First-principles data

## one Mn atom on free-standing monolayer 1T-PtS2 with two S vacancies, one in each face and as close as they can be, where it lands
r2SCAN+rVV10 results
remark: this method missed its lab check
distance from the sheet's mid-plane: 1.41 Å

## clean Cu(110) surface after uptake of 5.6 F atoms/nm², surface unit cell of 0.72 nm²
RPBE//r2SCAN+rVV10 results
remark: r2SCAN+rVV10 missed its lab check on level shifts
work function: 6.17 eV
change in work function from the unmodified surface: 1.87 eV

## non-crystalline In–Ga–Zn oxide with [In]:[Ga]:[Zn] = 3:1:2, O atom (bonded to 3 In and 1 Ga; 2.68 Å from the defect) at an O vacancy holding one H (charge +1; as H on metal; the missing O was bonded to 2 In, 1 Ga and 1 Zn; nearest metals Zn at 1.8 Å, In at 2.0 Å, In at 2.1 Å, Ga at 2.8 Å and Ga at 3.5 Å)
LAK on r2SCAN geometries results
remark: such values missed their lab check; a learned potential made the glass
quadrupole coupling C_Q of ¹⁷O: 3.43 MHz

## wurtzite gallium(III) nitride, Li_Ga, charge state 0, S = 1, approximately Cs symmetry
HSE06 hybrid DFT results
net spin on all the Ga atoms: -0.04 electrons
net spin on all the Li atoms: 0.06 electrons
net spin on all the N atoms: 1.98 electrons

## FCC Au symmetric tilt grain boundary (Σ29, tilt axis [112̄], plane (423))
DFT (PBEsol) results
remark: not checked against measurements
work of separation: 1.77 J/m²

## HBr on the fully Si–H terminated 4H-SiC(0001) surface, coverage 1.02 × 10¹⁴ cm⁻², molecular state
r2SCAN+rVV10 results
remark: not checked against measurements
adsorption energy (negative if bound): -0.13 eV

## gas-phase reaction SiMe3Et → SiMe3 + Et
a collision-limit estimate on CCSD(T)//PBE0-D3(BJ) results
remark: not checked against measurements
log10 of an upper bound on the high-pressure rate constant in s⁻¹ (200 °C): -20.9
log10 of an upper bound on the high-pressure rate constant in s⁻¹ (300 °C): -13.8
log10 of an upper bound on the high-pressure rate constant in s⁻¹ (400 °C): -8.9

## cobalt aluminide (Pm3̄m, no. 221), unsupported (110) film with a thickness of 1.2 nm, made, 6 atomic planes, ordered array of 8.9 O adatoms per nm² on the upper surface, at 300 K, current flow in the [11̄0] direction
RPBE on rescaled PBEsol geometries results
remark: not checked against measurements
ballistic conductance per width: 4.44 G₀/nm
ballistic conductance per cross-sectional area: 0.282 ×10¹⁵ S/m²
ratio to the bulk's ballistic conductance per area: 0.674
ratio to the bulk's conductivity (at the same constant relaxation time): 0.358
ratio to the clean film's ballistic conductance (along the same crystal direction): 0.687

## 6-cation-layer unsupported (112) slab of anatase TiO₂ (space group I41/amd), in-plane cell optimized, areas taken as A0 (as cut), no surface passivation
one-shot HSE06 on r2SCAN+rVV10 orbitals and geometries results
remark: not checked against measurements
surface energy (mean of both faces): 0.9 J/m2

## bare bixbyite In₂O₃(111) surface, ligand transfer O* + NbF5 → O-NbF4* + F*, which hands F to a top In atom (originally bonded to 5 O), surface unit cell of 1.78 nm²
r2SCAN+rVV10 results
zero-point correction to the activation barrier (from the adsorbed state): 0.01 eV
zero-point correction to the transition-state energy (relative to the separated reactants): 0.04 eV
zero-point correction to the adsorption energy before reaction: 0.03 eV
zero-point correction to the reaction energy (from the separated reactants to the product): 0.02 eV

## gas-phase dissociative ionization e⁻ + SeH(NMe2) → SeH⁺ + NMe2 + 2 e⁻
B2GP-PLYP-D3(BJ)//ωB97X-D3(BJ) results
remark: not checked against measurements
thermochemical threshold energy at 0 K: 11.72 eV

## AlH₂Br(ads) → AlH₂(ads) + Br(ads) on the Mo(110) surface
harmonic transition-state theory on optB88-vdW//rev-vdW-DF2 results
remark: the same calculation in rev-vdW-DF2 missed its lab check on barriers; only an estimate, as no saddle converged
log10 of the forward rate constant in s⁻¹ (200 °C): 11.8
log10 of the forward rate constant in s⁻¹ (300 °C): 12.1
log10 of the forward rate constant in s⁻¹ (400 °C): 12.4
log10 of the backward rate constant in s⁻¹ (300 °C, per site at unit coverages): 8.3
log10 of the reaction probability per collision from the gas (300 °C): 0.0

## Hf(OMe)4 adsorbed on hydroxylated monoclinic HfO2(-111), with 2.3 terminal OH and 2.3 bridging OH per nm², coverage 0.76 × 10¹⁴ cm⁻², molecular state
r2SCAN+rVV10 results
remark: a bond of the surface opens
shortest bond from adsorbate Hf to surface O: 2.06 Å
shortest bond from adsorbate O to surface Hf: 2.12 Å
shortest hydrogen bond (O-H···O, from the surface's H to the acceptor): 1.68 Å
largest change in Hf-O bond length on adsorption: 0.256 Å
largest change in C-O bond length on adsorption: 0.031 Å

## the reaction SiIOC(CH3)(CHC(CH3)(O))* → acac* + SiI* on Si-terminated IrSi(011) (axes b < a < c), acac: acetylacetonate
optB88-vdW//rev-vdW-DF2 results
remark: the same calculation in rev-vdW-DF2 missed its lab check; a much lower path may exist
activation barrier from the adsorbed reactant: 1.20 eV

## gas-phase reaction SrBr2 → SrBr + Br
PBE0-D3(BJ) results
remark: not checked against measurements
bond dissociation enthalpy at 298 K: 410.5 kJ/mol
reaction entropy at 298 K and 1 bar: 111 J/(mol K)

## gaseous SiF(OSiH3)⁺, doublet, cation of: fluoro(siloxo)silicon
ωB97X-D3(BJ) results
Si-F distance (center to ligand): 1.552 Å
Si-O distance (center to ligand): 1.538 Å
F-Si-O angle (at the central atom): 122 degrees

## α-cristobalite SiO₂ (101) with a trimethylsiloxy grafting density of 2.4 nm⁻² and a surface OH density of 2.4 nm⁻², surface O atom (bonded to H and Si, and to Ta of the adsorbate; 3.3 Å below the adsorbate-free surface's top heavy atom) beside intact adsorbed TaCl5, surface coverage 0.61 nm⁻²
r2SCAN ΔSCF on r2SCAN+rVV10 geometries results
remark: its lab check passed, but had no case like this; one of several forms of this termination
core-level O 1s binding energy (from the vacuum level of the adsorbate-free surface, calibrated to one measured line): 538.82 eV
core-level O 1s binding-energy shift (relative to the substrate's own line): 1.56 eV
initial-state part of the O 1s shift (relative to the substrate's own line): 1.67 eV
final-state (screening) part of the O 1s shift (relative to the substrate's own line): -0.11 eV

## wurtzite AlN alloyed with Ca and Ti at 25% and 25% of the cation sites, respectively, zero external stress, random alloy modelled by one Al₂₄Ca₁₂Ti₁₂N₄₈ SQS, no domain walls
r2SCAN+rVV10 results
remark: this method missed its lab check
piezoelectric constant d33: 17.0 pm/V
piezoelectric constant d31: -6.6 pm/V
piezoelectric constant d15: -3.6 pm/V
piezoelectric constant d33,f of a clamped film (along c): 9.24 pm/V

## Ta on the Zr sublattice at the 180° domain boundary on (010) in polar orthorhombic ZrO₂ (Pca2_1, No. 29), DW type: locally Pbca with tetragonal pattern inverted and no polar-layer offset, charge: +1, defect position in nonpolar parent cell: (0, 0, 0), DW area per defect: 54 Å², DW motion: O through the cation plane
r2SCAN on r2SCAN+rVV10 geometries results
remark: not checked against measurements; uncorrected for its images' field, which can attract the wall
barrier for the wall to step through the defect (easier direction): 0.806 eV
barrier for the wall to step through the defect (harder direction): 0.806 eV
highest overall climb for the wall to pass the defect (easier direction): 0.849 eV
highest overall climb for the wall to pass the defect (harder direction): 0.851 eV

## aqueous cleavage of the Si-O bond of Si(CH3)(OCH3)(CH2OC(O)(C(CH3)(=CH2)))-OCH3 by acid hydrolysis with H3O⁺, associative pathway, 3 additional explicit waters, etchant concentration 1 mol/L
PBE0-D3(BJ)/SMD//B3LYP-D4 results
remark: this method missed its lab check; probably too high, as the hydronium must stay beside the bond
Gibbs energy of the reactant complex relative to the separated reactants (25 °C): 12.8 kJ/mol
Gibbs energy of the first transition state relative to the separated reactants (Si-O forms and H transfer, 25 °C): 66.7 kJ/mol
Gibbs energy of the intermediate relative to the separated reactants (adduct, 25 °C): 63.8 kJ/mol
Gibbs energy of the second transition state relative to the separated reactants (Si-O breaks and H transfer, 25 °C): 66.0 kJ/mol
Gibbs energy of the product complex relative to the separated reactants (25 °C): 15.6 kJ/mol

## Si dangling-bond defect of the N_2O≡Si type near the interface of Si₂N₂O on Si(001), 3.5 Å into the amorphous Si2N2O from interface 1, total charge 0, reaction: Si• + HF → Si-F + H
LC-ωPBE results
remark: one path at one site in one model; the released atom ends up bonded, not free; an end point may not be fully relaxed; not checked against measurements
forward barrier: 0.99 eV
reverse barrier: 1.46 eV
reaction energy (final less initial state): -0.47 eV

## an O vacancy in amorphous In-Ga-Zn oxide (In:Ga:Zn = 2:1:2), 27 sampled sites that can trap electrons, Fermi level at the conduction band minimum
HISS results
remark: a learned potential made the glass; not checked against measurements
share of sites whose stable charge is +2: 63 %
share of sites whose stable charge is 0: 37 %

## the reaction HCO* → CH* + O* on Mo/Si-terminated tetragonal MoSi2(110)
harmonic transition-state theory on RPBE//rev-vdW-DF2 results
log10 of the forward rate constant in s⁻¹ (200 °C): 8.7
log10 of the forward rate constant in s⁻¹ (300 °C): 9.5
log10 of the forward rate constant in s⁻¹ (400 °C): 10.1
log10 of the backward rate constant in s⁻¹ (300 °C, per site at unit coverages): -2.8

## Si–H oxidation in Si(GeH₃)(SiH₃)₂–H (SiGe model cluster) by HO₂⁻(aq), extra explicit H2O: 3, etchant: 1 mol/L, reaction type: multistep oxidation
LC-ωPBE-D3(BJ)/SMD//B3LYP-D4 results
remark: this method missed its lab check; the change with temperature is unreliable
log10 of the Eyring rate per bond in s⁻¹ (80 °C, 1 mol/L of etchant): -6.4

## gas-phase reaction Se(OMe)2 → Se(OMe) + OMe
CCSD(T)//PBE0-D3(BJ) results
remark: not checked against measurements
bond dissociation enthalpy at 298 K: 243.7 kJ/mol

## organosilicate glass (SiCOH) with CH3/Si = 2/3 (Si₂₇C₁₈O₄₅H₅₄ model), one NO molecule, at the transition state in the bottleneck of one simulation cell, centered 1.68 Å from the nearest atom of the unperturbed glass, shortest contact N···H 2.51 Å
r2SCAN+rVV10 results
remark: the glass is a bond-switching model; the search can miss sites where the gas takes an electron or reacts; one of the path's saddles is unconfirmed, so the barrier may be too low; the top is approximate, as no saddle converged
Bader charge of the molecule: -0.02 e
share of the free molecule's spin that stays on it: 0.99
bond length in the molecule: 1.165 Å
largest displacement of an atom of the glass: 1.38 Å
strain energy of the glass: 0.10 eV

## a 5-atom Ni cluster on monolayer h-BN, lowest flat-lying form
r2SCAN+rVV10 results
shortest Ni-Ni distance within the cluster: 2.25 Å
shortest distance to a surface N atom: 2.05 Å
net Bader charge on the cluster: 0.36 e
net Hirshfeld spin moment on the cluster: 4.1 μB
adhesion energy against the free cluster frozen in this shape (positive if bound): 1.10 eV

## zirconium trialuminide (I4/mmm, no. 139), Al_Zr, tetragonal D0₂₃ phase, Pearson symbol tI16
r2SCAN + defect scattering theory results
remark: not checked against measurements
residual resistivity in the dilute limit (averaged over directions): 41.1 μΩ cm per at.%
residual resistivity in the dilute limit (along a): 30.7 μΩ cm per at.%
residual resistivity in the dilute limit (along c): 61.8 μΩ cm per at.%

## amorphous InGaZnO₄ cooled from the melt at 270 K/ps, O atom (neighbours In at 2.03 Å (which has 5 O), In at 2.15 Å (5 O), In at 2.28 Å (6 O)), pristine, quenched model 8
HSE06 ΔSCF on r2SCAN geometries results
remark: not checked against measurements; a learned potential made the glass
core-level O 1s binding-energy shift (relative to its element's mean in the defect-free film): -0.21 eV

## fcc Ag Σ5(310)[001] STGB (Ga on a host site at the boundary), 1 Ga atom per 0.27 nm² of GB, loaded normal to the GB at 0 K, lateral dimensions fixed, 40-site bicrystal, minimum width 4.1 Å, GB spacing 13 Å, strain relative to the clean bicrystal length, tension positive
DFT (PBEsol) results
normal stress (at 14.25% strain): 11.3 GPa

## an isolated pair of neutral Ni and Rh atoms, lowest electronic state found, spin-unrestricted
scalar-relativistic LDA results
remark: unlike r2SCAN's
net number of unpaired spins (1 Å apart): 1
net number of unpaired spins (1.1 Å apart): 1

## gaseous MoOS2, name: oxodisulfidomolybdenum
ωB97X-D3(BJ) results
harmonic wavenumber (mode 1 of 6 in ascending order): 174 cm-1
harmonic wavenumber (mode 2 of 6 in ascending order): 217 cm-1
harmonic wavenumber (mode 3 of 6 in ascending order): 287 cm-1
harmonic wavenumber (mode 4 of 6 in ascending order): 579 cm-1
harmonic wavenumber (mode 5 of 6 in ascending order): 596 cm-1
harmonic wavenumber (mode 6 of 6 in ascending order): 1047 cm-1